{"formula": "Na2AuAs", "sg": "Cmcm, no. 63", "case": "holes in the valence band", "xc": "HSE06 + SOC", "Seebeck coefficient at 900 K (doping 1e+18 per cm³) [μV/K]": -3, "Seebeck coefficient at 900 K (doping 1e+19 per cm³) [μV/K]": 436, "Seebeck coefficient at 900 K (doping 1e+20 per cm³) [μV/K]": 285, "Seebeck coefficient at 900 K (doping 1e+21 per cm³) [μV/K]": 109}
{"formula": "Sr3Al2Sn2", "sg": "Immm", "xc": "HSE06 + SOC", "undoped conductivity over relaxation time (300 K) [×10¹⁸ per Ω m s]": 120, "undoped conductivity over relaxation time (600 K) [×10¹⁸ per Ω m s]": 120, "undoped conductivity over relaxation time (900 K) [×10¹⁸ per Ω m s]": 120}
{"formula": "alpha-SnS", "sg": "Pnma", "case": "holes", "xc": "r²SCAN + SOC", "remark": "The undoped crystal's own electrons and holes change the coefficient by 10 μV/K or more up to 10¹⁸ per cm³ at 600 K and up to 10¹⁹ at 900 K, and the second set's often at heavier doping and lower temperature too. Those values hang on the gap, and on giving electrons and holes the same relaxation time. r2SCAN usually makes a gap too narrow. HSE06 gives these bands a gap of 0.66 eV", "Seebeck coefficient at 600 K (doping 1e+18 per cm³) [μV/K]": 436, "Seebeck coefficient at 600 K (doping 1e+19 per cm³) [μV/K]": 308, "Seebeck coefficient at 600 K (doping 1e+20 per cm³) [μV/K]": 143, "Seebeck coefficient at 600 K (doping 1e+21 per cm³) [μV/K]": 38}
{"formula": "Bi4In2S9", "sg": "P-3c1", "xc": "r²SCAN + SOC", "remark": "The undoped crystal's own electrons and holes change the coefficient by 10 μV/K or more up to 10¹⁸ per cm³ at 600 K and up to 10¹⁹ at 900 K, and the second set's often at heavier doping and lower temperature too. Those values hang on the gap, and on giving electrons and holes the same relaxation time. r2SCAN usually makes a gap too narrow. HSE06 gives these bands a gap of 0.86 eV", "undoped Seebeck coefficient (300 K) [μV/K]": -342, "undoped Seebeck coefficient (600 K) [μV/K]": -163, "undoped Seebeck coefficient (900 K) [μV/K]": -104}